DFT results

Within SG4, Pd<sub>2</sub>PtSn<sub>4</sub> in C2/m (remark: doubtful: it includes the strain energy of another functional's geometry) is found to have a mixing energy relative to Pt<sub>3</sub>Sn<sub>4</sub> and Pd<sub>3</sub>Sn<sub>4</sub> in the R-3m structure of 0.597 meV/atom.